- tetragonal Mg2BiO4 (space group I41/amd, No. 141), C_i^0 center, 28-atom cell, from the pure elements: SevenNet-l3i5 (machine-learned potential) formation energy E_f -0.19 eV
- orthorhombic Sc3Te4 (space group Cmmm, No. 65), V_Te^0 center (4-fold site), 28-atom cell, Sc-rich: mBEEF (remark: doubtful: it includes the strain energy of another functional's geometry) formation energy E_f 1.23 eV
- tetragonal Ca2AgCu4As3 (space group P-4m2, No. 115), V_As^0 center (4-fold site), 30-atom cell, from the pure elements: AM05 (remark: doubtful: it includes the strain energy of another functional's geometry) formation energy E_f 2.69 eV
- tetragonal Al5P4Sb (space group I-4, No. 82), P_i^0 center, 40-atom cell, from the pure elements: HSE formation energy E_f 3.12 eV
- tetragonal Fe8Zn (space group I4/mmm, No. 139), B_i^0 center, 27-atom cell, Zn-rich: HSE (remark: doubtful: it includes the strain energy of another functional's geometry) formation energy E_f 2.05 eV
- monoclinic InGaAl3As5 (space group Cm, No. 8), Cu_i^0 center, 30-atom cell, from the pure elements: PET-OMat-S (machine-learned potential) formation energy E_f 1.28 eV
- tetragonal Ti2NbZn (space group I4/mmm, No. 139), N_i^0 center, 36-atom cell, from the pure elements: GGA-PBEsol formation energy E_f -2.81 eV
- rhombohedral Y4Ag3Ga (space group R-3m, No. 166), Ag_Y^0 center (next to 5 Ag and 3 Ga), 32-atom cell, from the pure elements: r²SCAN formation energy E_f 1.24 eV
- Pd5Si (space group Cmcm), neutral Pd vacancy (next to 12 Pd), 36-atom cell, Si-rich: TM (remark: doubtful: it includes the strain energy of another functional's geometry) formation energy E_f 1.16 eV
- orthorhombic Fe4CoNi3B4 (space group Amm2, No. 38), Ni_Fe^0 center (next to 4 B, 1 Co, 3 Fe and 7 Ni), 36-atom cell, from the pure elements: HSE (remark: doubtful: it includes the strain energy of another functional's geometry) formation energy E_f -0.36 eV
- hexagonal LaPtBi (space group P63mc, No. 186), V_Pt^0 center, 54-atom cell, from the pure elements: HSE (remark: doubtful: it includes the strain energy of another functional's geometry) formation energy E_f 1.15 eV
- orthorhombic Sc4Ga3Ge (space group Pmm2, No. 25), Ge_Sc^0 center (next to 6 Ga and 1 Ge), 32-atom cell, from the pure elements: r²SCAN formation energy E_f 2.59 eV
- Sn2GeSi (space group P-3m1), neutral Ge-on-Sn antisite (next to 1 Ge and 3 Sn), 32-atom cell, from the pure elements: PET-OMat-S (machine-learned potential) formation energy E_f -0.22 eV
- orthorhombic Cd6STe5 (space group C222, No. 21), V_Cd^0 center (next to 4 Te), 24-atom cell, from the pure elements: MACE-MPA-0 (machine-learned potential) formation energy E_f 1.53 eV
- trigonal Ba3Ti2PbO9 (space group P-3m1, No. 164), Pb_i^0 center, 30-atom cell, from the pure elements: SOGGA (remark: doubtful: it includes the strain energy of another functional's geometry) formation energy E_f 5.15 eV
- Pb2Ti4O9F2 (space group C2/m), neutral F vacancy, 34-atom cell, from the pure elements: GGA-PBEsol formation energy E_f 4.70 eV